Calculated properties

TaRh₆Pt₅ (Cmmm, no. 65), neutral vacancy on the platinum sublattice (site 2 of 3), 36-atom cell by OFR2 -> electronic DOS in a window of about ±0.4 eV centered on the Fermi energy 1.162 states/eV per atom